LAK predicts that Fe₂CoO₄ (space group Fd3̄m) (biaxially strained by +1.5% in the (001) plane, cell otherwise fixed) has a maximum local spin moment of 4.170 μB.
MACE-MPA-0 (machine-learned potential) predicts that Ta₂LiKO₆ (space group Pmm2) (+1.6% uniaxial deformation along [010], cell otherwise fixed) has a ΔE vs. the undeformed cell of 3.259 meV/atom and an applied uniaxial stress (σ > 0 for tension) of 4.928 GPa.